First-principles data

one Li adatom on 2% biaxially tensile-strained free-standing monolayer 1H-MoS2 with two S vacancies, one on each face, as near as they can be by HSE06+rVV10 on r²SCAN+rVV10 geometries (remark: not checked against measurements; the path crosses beside the opening) -> barrier to pass through the sheet from where it lands 4.03 eV
one W atom on free-standing monolayer 1H-MoS2 with one S vacancy in the top face, under 4% biaxial tensile strain by r²SCAN+rVV10 (remark: not checked against measurements) -> barrier to pass through the sheet from where it lands (from above) 2.14 eV, barrier to pass through the sheet from where it lands (from below) 2.14 eV
one Co atom on free-standing monolayer 1H-WSe2 with a vacancy of one W and three of its Se neighbours (cut from the upper face) by rev-vdW-DF2 on r²SCAN+rVV10 geometries (remark: not checked against measurements; assumes that the spin changes freely; leaving the opening costs more) -> barrier to pass through the sheet from where it lands (from above) 0.24 eV
Ag on free-standing pristine 1L 1H-MoS2 under +6% biaxial strain (tensile) by rev-vdW-DF2 on r²SCAN+rVV10 geometries (remark: not checked against measurements) -> barrier to pass through the sheet from where it lands 2.47 eV
isolated Sc atom on suspended pristine single-layer h-BN by HSE06+rVV10 on r²SCAN+rVV10 geometries (remark: not checked against measurements; assumes that the spin changes freely) -> barrier to pass through the sheet from where it lands 5.43 eV
one Fe atom on a substrate-free 1H-WSe2 single layer with an isolated Se vacancy in the upper atomic plane of Se by rev-vdW-DF2 on r²SCAN+rVV10 geometries (remark: not checked against measurements; assumes that the spin changes freely) -> barrier to pass through the sheet from where it lands (from above) 2.78 eV, barrier to pass through the sheet from where it lands (from below) 0.41 eV
Re adatom on porous free-standing graphene lacking one six-atom ring, the 6 dangling-bond edge atoms each capped by one F by HSE06+rVV10 on r²SCAN+rVV10 geometries (remark: not checked against measurements; a trap on the path costs more to leave) -> barrier to pass through the sheet from where it lands 1.46 eV
single Mn atom on free-standing ML 1H-WS2 with a pair of nearest-neighbour vacant S columns by HSE06+rVV10 on r²SCAN+rVV10 geometries (remark: not checked against measurements; assumes that the spin changes freely) -> barrier to pass through the sheet from where it lands 3.43 eV
isolated Sn atom on substrate-free 1T-TiS2 single layer with a cross-layer S vacancy pair on nearest-neighbour top and bottom sites by rev-vdW-DF2 on r²SCAN+rVV10 geometries (remark: not checked against measurements; the empty opening is metastable) -> barrier to pass through the sheet from where it lands 1.45 eV, barrier to pass through the sheet from its deepest site 1.59 eV
single Bi atom on suspended single-layer 1T-PtSe2 with one V_Se in the top face by HSE06+rVV10 on r²SCAN+rVV10 geometries (remark: not checked against measurements; may not be converged) -> barrier to pass through the sheet from where it lands (from above) 3.48 eV, barrier to pass through the sheet from where it lands (from below) 1.39 eV
one Ta atom on a free-standing 1H-WSe2 sheet with a WSe3 vacancy complex cut from the top side, three Se neighbours of the missing W being absent by HSE06+rVV10 on r²SCAN+rVV10 geometries (remark: not checked against measurements; leaving the opening costs more) -> barrier to pass through the sheet from where it lands (from above) 0.12 eV, barrier to pass through the sheet from where it lands (from below) 0.53 eV
isolated gallium atom on a free-standing hexagonal BN monolayer with a quadruple vacancy, formed by removing one N atom and the three atoms bonded to it by r²SCAN+rVV10 (remark: not checked against measurements; the atom falls into the opening, which then holds it; leaving the opening costs more) -> barrier to pass through the sheet from where it lands 0.00 eV
Cu adatom on porous free-standing graphene lacking one six-atom ring, the 6 dangling-bond edge atoms each capped by one F by RPBE on r²SCAN+rVV10 geometries (remark: not checked against measurements; a trap on the path costs more to leave) -> barrier to pass through the sheet from where it lands 1.20 eV
isolated sodium atom on a free-standing hexagonal BN monolayer with a single nitrogen vacancy by r²SCAN+rVV10 (remark: not checked against measurements) -> barrier to pass through the sheet from where it lands (from above) 4.65 eV, barrier to pass through the sheet from where it lands (from below) 4.65 eV
one Rh atom on free-standing monolayer 1H-MoS2 with two neighbouring S vacancies in the upper face by r²SCAN+rVV10 (remark: not checked against measurements) -> barrier to pass through the sheet from where it lands (from above) 3.26 eV, barrier to pass through the sheet from where it lands (from below) 1.63 eV
Sb single atom on a free-standing 1H-MoTe2 monolayer with a single O-for-Te substitution in the top Te layer by RPBE on r²SCAN+rVV10 geometries (remark: not checked against measurements; assumes that the spin changes freely) -> barrier to pass through the sheet from where it lands (from above) 2.55 eV, barrier to pass through the sheet from where it lands (from below) 2.57 eV
Mn adatom on free-standing 1H-MoSe2 monolayer with a MoSe_6 vacancy, one Mo removed with all six nearest Se by rev-vdW-DF2 on r²SCAN+rVV10 geometries (remark: not checked against measurements; the empty opening is metastable; a trap on the path costs more to leave; leaving the opening costs more) -> barrier to pass through the sheet from where it lands 0.23 eV
one Sn atom on free-standing monolayer h-BN with a six-atom hole (one ring) by r²SCAN+rVV10 (remark: not checked against measurements; leaving the opening costs more) -> barrier to pass through the sheet from where it lands 0.01 eV
one Zn atom on free-standing pristine monolayer 1T-ZrS2 by rev-vdW-DF2 on r²SCAN+rVV10 geometries (remark: not checked against measurements) -> barrier to pass through the sheet from where it lands 2.49 eV
one K atom on free-standing monolayer 1H-WS2 with one W vacancy by rev-vdW-DF2 on r²SCAN+rVV10 geometries (remark: not checked against measurements) -> barrier to pass through the sheet from where it lands 2.94 eV
isolated rhenium atom on a free-standing hexagonal BN monolayer with a single nitrogen vacancy by RPBE on r²SCAN+rVV10 geometries (remark: not checked against measurements; leaving the opening costs more) -> barrier to pass through the sheet from where it lands (from above) 3.79 eV, barrier to pass through the sheet from where it lands (from below) 3.78 eV
isolated indium atom on a free-standing hexagonal BN monolayer with a single nitrogen vacancy by r²SCAN+rVV10 (remark: not checked against measurements) -> barrier to pass through the sheet from where it lands (from above) 5.03 eV, barrier to pass through the sheet from where it lands (from below) 5.03 eV
lone bismuth atom on a free-standing one-layer 1H-WSe2 membrane with one vacant Se column (two Se atoms missing) by RPBE on r²SCAN+rVV10 geometries (remark: not checked against measurements) -> barrier to pass through the sheet from where it lands 3.18 eV
single W adatom on suspended graphene with a tetravacancy made by removing one C atom and its three neighbours, each of its 6 edge atoms terminated by one H by RPBE on r²SCAN+rVV10 geometries (remark: not checked against measurements; a trap on the path costs more to leave; leaving the opening costs more) -> barrier to pass through the sheet from where it lands 0.67 eV